First-principles data

Within PBE0-D3(BJ) on r2SCAN+rVV10 geometries, the reaction B-O + H2 → B-H + H-O of one molecule with one B-O bond in borophosphosilicate glass (BPSG) with 3 B and 2 P atoms per 14 Si atoms (Si<sub>28</sub>B<sub>6</sub>P<sub>4</sub>O<sub>75</sub> cell) (at one 1.37 Å bond picked for a low transition state, with the attacked B bonded to 3 O, and the leaving O to 1 B and 1 Si at an angle of 129° to the bond) (remark: the same calculation in r2SCAN+rVV10 missed its lab check on reaction energies; the glass is a bond-switching model) is found to have a ΔE<sub>r</sub> with respect to the isolated gas molecule and the empty glass host (exothermic if < 0) of 0.38 eV.